First-principles data

* dissociation of adsorbed Co(CH3N(CH3)CH2CHN(CH3)CH3) into Co* and CH3N(CH3)CH2CHN(CH3)CH3* on Co(0001): harmonic transition-state theory on RPBE//rev-vdW-DF2 log10 k_fwd (s⁻¹) at 200 °C 3.6, log10 k_fwd (s⁻¹) at 300 °C 5.2, log10 k_fwd (s⁻¹) at 400 °C 6.4, 300 °C reverse rate constant per site at unit coverages, log10(k/s⁻¹) 8.3
* SnF(OH)2⁺ + OH + 2e⁻ channel in electron ionization of gas-phase SnF(OH)3: ωB97M-V//ωB97X-D3(BJ) (remark: not checked against measurements) thermochemical threshold at 0 K 12.38 eV
* amorphous In-Ga-Zn oxide (In:Ga:Zn = 4:2:3), Ga atom (bonded to 4 O; 2.62 Å from the defect) at interstitial H (charge +1; as a hydroxyl; nearest metals Zn at 2.5 Å, In at 2.6 Å, Ga at 2.6 Å, In at 3.3 Å and Ga at 3.4 Å): DFT-r2SCAN (remark: such values missed their lab check; a learned potential made the glass; includes a lasting rearrangement of the glass) gallium-71 quadrupolar coupling C_Q 18.9 MHz, quadrupolar asymmetry 0.34
* ZrO2 in the tetragonal P42/nmc structure with Tm replacing 12.5% of the cations, charge-balanced by vacancies on 3.12% of the O sites, stress-free, one quasi-random Zr28Tm4O62 cell: DFT-PBEsol (remark: not checked against measurements) average ion-clamped dielectric constant ε_∞ 5.41
* Cu vacancy in the (110) surface of fcc Cu, ideal cut: DFT-PBEsol (remark: the same calculation in r2SCAN missed its lab check on pure metals' adatoms) migration energy barrier in the [-110] direction 0.64 eV, Q (E_form + E_mig, diffusion ∥ [-110]) 0.99 eV, migration energy E_m for motion across [-110] 0.95 eV, activation energy Q for diffusion across the [-110] direction, including formation and migration 1.30 eV
* cyclo[C(CH2CH3)(SiCl3)CHCHCHCH] adsorbed on Ni/Si-terminated NiSi(010) (axes b < a < c): detailed balance with unit sticking on optB88-vdW//rev-vdW-DF2 (remark: the same calculation in rev-vdW-DF2 missed its lab check on binding energies) common logarithm of the desorption rate coefficient k_des in s⁻¹ at 200 °C -2.0, common logarithm of the desorption rate coefficient k_des in s⁻¹ at 300 °C 1.8, common logarithm of the desorption rate coefficient k_des in s⁻¹ at 400 °C 4.5
* Al (Fm-3m), cleavage fracture on a (111) plane decorated with Au_Al substitutional defects, 3.63 Au per nm² or 1 per 4 primitive cells of the plane, neutral cell, cut between atomic planes 2.30 Å apart, with Au on the relaxed surface after cleaving: DFT-r2SCAN vacuum work function (of the face with Au) 4.1 eV
* wurtzite CdS, silicon dopant on a sulfur site (Si_S): DFT-HSE06 d_min(Si–Cd), q = -1 2.49 Å, displacement of Si from the lattice site in charge state -1 0.08 Å
* cleavage of the Si–Sn bond by HF in water for the SiF3-SnH3 cluster model of SiGeSn, 3 further explicit waters, etchant at 1 mol/L, associative path: LC-ωPBE-D3(BJ)/SMD//B3LYP-D4 (remark: this method missed its lab check) free energy of activation ΔG_act (25 °C, max. rise from reactants or any prior minimum) 81.8 kJ mol⁻¹, log10 k (Eyring, per bond, k in s⁻¹, 25 °C, 1 M etchant) -1.5
* slab model of the monoclinic HfO2 (011) surface (P21/c, free-standing, 8 cation layers), with 2 H2O taken up on each face per 37 Å² cell: r2SCAN+rVV10 (remark: not checked against measurements) average Bader charge per cation in cation layer 1 from each surface, both sides averaged 2.66 e, average Bader charge per cation in cation layer 2 from each surface, both sides averaged 2.66 e, average Bader charge per cation in cation layer 3 from each surface, both sides averaged 2.65 e, average Bader charge per cation in cation layer 4 from each surface, both sides averaged 2.65 e
* amorphous In-Ga-Zn oxide (In:Ga:Zn = 1:1:2), O vacancy (charge +1; the missing O was bonded to 2 In and 2 Zn; nearest metals Zn at 2.0 Å, In at 2.1 Å, In at 2.3 Å, Zn at 2.4 Å and In at 3.2 Å): HSE06 on r2SCAN geometries (remark: not checked against measurements; a learned potential made the glass; this form is never the stable one in HSE06) standard deviation of the full EPR spectrum due to In, Ga and H hyperfine splittings 268.5 mT, rms width of the whole ESR spectrum from In, Ga and H hyperfine coupling with the dominant nucleus omitted 54.2 mT, effective fraction of the ~160-atom cell over which the spin is delocalised (participation ratio) 0.066
* α-cristobalite SiO2(101) slab terminated by 4.9 single Si–OH groups per nm² of surface, etch step (*O)3SnF + HF(g) → (*O)2SnF2···*OH (HF adding across the Sn-O back bond; Sn in place of the reacting Si atom), 1.63 nm² cell: HSE06-D3(BJ)//r2SCAN+rVV10 with a CCSD(T) cluster correction (remark: r2SCAN+rVV10 missed its lab check on barriers) ΔE‡ measured from the separated reactants -0.11 eV, backward barrier 0.57 eV
* Si2N2O (Cmc21), B on Si's site next to interstitial H, charge 0, atom: B with 3 N at 1.48 to 1.49 Å, part of the defect: HSE06 ΔSCF on r2SCAN geometries (remark: such values missed their lab check, which had only other elements) B 1s binding energy minus that of boron substituting for silicon in charge state -1 0.45 eV
* elementary step CH3NCH* + * → CH2NCH* + H* on θ-CuAl2(001) with Al termination: optB88-vdW//rev-vdW-DF2 (remark: the same calculation in rev-vdW-DF2 missed its lab check) E_a from the adsorbed reactant 0.86 eV
* the gas-phase dissociative electron attachment e⁻ + CF3OCH3 → CF3⁻ + OCH3, parent molecule: methyl trifluoromethyl ether: PBE0-D3(BJ)//ωB97X-D3(BJ) (remark: not checked against measurements) thermochemical threshold at 0 K 2.71 eV
* α-Al2O3, selenium dopant on an oxygen site (Se_O), neutral, averaged over directions: HSE06 (partly with r2SCAN force constants) + T-matrix and Boltzmann transport (remark: the same calculation in r2SCAN missed its lab check) threshold defect concentration (10% decrease in lattice thermal conductivity κ_lat, 300 K) 2.2e+19 per cm³, threshold defect concentration (50% decrease in lattice thermal conductivity κ_lat, 300 K) 3.6e+20 per cm³
* a-In–Ga–Zn–O with cation ratio In:Ga:Zn = 2:1:2, O atom (bonded to 1 In and 3 Zn; 3.12 Å from the defect) at an O vacancy holding one H (charge +1; as H on metal; the missing O was bonded to 1 In, 1 Ga and 2 Zn; nearest metals Zn at 2.0 Å, Zn at 2.0 Å, Ga at 2.2 Å, In at 2.9 Å and Zn at 3.1 Å): LAK on r2SCAN geometries (remark: such values missed their lab check; a learned potential made the glass; includes a lasting rearrangement of the glass) electric quadrupole coupling constant C_Q of the O-17 nucleus -1.30 MHz
* CHCHCHCHCH adsorbed on Ni(111): rev-vdW-DF2 (remark: this method missed its lab check) formation energy relative to CH4(g) and H2(g) 4.68 eV
* face-centered cubic Ir, r2SCAN structure: DFT-PBEsol average carrier speed at the Fermi level 8.53 ×10⁵ m/s
* metal stack of fcc Rh(111), 4 atomic planes of hexagonal close-packed Re(0001), and fcc Rh(111), listed from the bottom up, strained by up to 1.7%, close-packed rows parallel, the two leads aligned: DFT-r2SCAN (remark: an idealized interface; a lower structure may exist) lower rhodium net Bader charge per unit area -3.0 e/nm², net areal charge of the Re from Bader (QTAIM) partitioning 6.0 e/nm², upper rhodium net Bader charge per unit area -3.0 e/nm²
* SiBr2Cl2* → SiBrCl2* + Br* on the Si-terminated C54-TiSi2(111) surface: r2SCAN+rVV10//rev-vdW-DF2 (remark: not checked against measurements) reaction energy for separately adsorbed reactants and products -0.84 eV
* HI(ads) on Rh(111): RPBE//rev-vdW-DF2 (remark: the same calculation in rev-vdW-DF2 missed its lab check; some starts fell apart, so it may be short-lived) energy of adsorption (negative = exothermic) -0.15 eV
* cyclo[C(CH2CH3)CH2CH2CH2CH2]* on Al/Ni-terminated NiAl(110): rev-vdW-DF2 (remark: this method missed its lab check) formation energy relative to CH4(g) and H2(g) 5.27 eV
* RuO2 (P4_2/mnm), neutral missing oxygen atom (v_O), removed O referred to the pure element: r2SCAN+rVV10 on rescaled r2SCAN geometries (remark: not checked against measurements; run without spin, though r2SCAN would give the crystal moments) defect formation energy 4.2 eV
* Si(100)-(2×1) passivated with one H per dimer atom (two per dimer), etch step (*Si)Si(OH)3 + H2O(g) → *SiH + Si(OH)4(g) (H2O breaking the last Si-Si back bond; once the site has reacted with 2 H2O), 1.18 nm² cell: RPBE//r2SCAN+rVV10 (remark: r2SCAN+rVV10 missed its lab check on barriers; a higher saddle may lie on the way) activation energy E_a, referenced to the adsorbed state 1.43 eV, energy of the TS referenced to the separated reactants 1.27 eV, E_a,rev (from the adsorbed products) 2.55 eV
* gaseous GaMe2(OMe)⁻, doublet, anion of: methoxodimethylgallium: ωB97X-D3(BJ) (remark: the ion is at best metastable) shortest central atom–ligand distance d(Ga–C) 2.022 Å, longest centre–ligand distance r_max(Ga–C) 2.035 Å, d(Ga–O) 1.895 Å, C–Ga–C angle 114 °, smallest C–Ga–O bond angle 104 °, maximum C-Ga-O angle 108 °
* wurtzite GaN, fluorine interstitial defect adjacent to a fluorine interstitial defect (F_i–F_i), charge -1, spin 1/2, about Cs symmetry, nucleus: F with 1 Ga at 1.92 Å, part of the defect, 2.28 Å from the atom with the most spin, mean of 2 alike: r2SCAN on HSE06 geometries (remark: in a test radical the isotropic part was over 25% off the all-electron value) ¹⁹F isotropic hyperfine interaction A_iso 148 MHz, ¹⁹F dipolar hyperfine coupling T (A∥ = A_iso + 2T) 74.7 MHz
* Ru substituting for Al at the Σ5 (210)[001] symmetric tilt grain boundary in L12 Al3Sc, most stable site, one solute atom per 1.12 nm²: DFT-r2SCAN nearest Al neighbor distance of the Ru solute 2.44 Å, nearest Sc neighbor distance of the Ru solute 3.00 Å, Voronoi cell volume of the Ru solute 16.7 Å³
* pair of neutral He and Se atoms in vacuum, lowest electronic state found, relative to the separate atoms: scalar-relativistic LDA (remark: not checked against measurements) interatomic potential at 0.07 Å 8232.2 eV, interatomic potential at 0.1 Å 4821.9 eV, interatomic potential at 0.125 Å 3359.2 eV, interatomic potential at 0.15 Å 2441.7 eV, interatomic potential at 0.2 Å 1394.0 eV, interatomic potential at 0.25 Å 860.5 eV
* pristine TiN(100), reaction RuO4 → RuO3* + O* at a full inhibitor layer of bis(dimethylamino)dimethylsilane (bound by SiMe2(NMe2)2 → SiC4H12N* + C2H6N*; 1.1 per nm²), less one molecule per cell,, 1.78 nm² cell: r2SCAN+rVV10 (remark: not checked against measurements; its electronic state is in doubt; other bonds change too) reaction energy to the adsorbed products, relative to the separated reactants -9.10 eV
* product-side complex in the gas-phase protolytic ligand exchange RuOF4 + N2H4 → RuO(NH2NH)F3 + HF, singlet: PW6B95-D3(BJ)//ωB97X-D3(BJ) (remark: not checked against measurements; spin-contaminated) relative enthalpy at 298 K (vs. separated reactants) -184.0 kJ mol⁻¹
* Al2O3/Al0.25Ga0.75N(0001) interface with a nearby oxygen vacancy, 0.8 Å into the amorphous Al2O3 from interface 1, the Ga face, (0001), of Al0.25Ga0.75N against Al2O3, at a site bonded to 2 Al + 1 Ga, Fermi level at the VBM of Al0.25Ga0.75N, against O2 molecules: HISS (remark: one site in one model; a nearby site is lower; a lower state of another sort isn't counted; a lower structure may be missing; not checked against measurements) formation energy for a defect charge of +2 -0.03 eV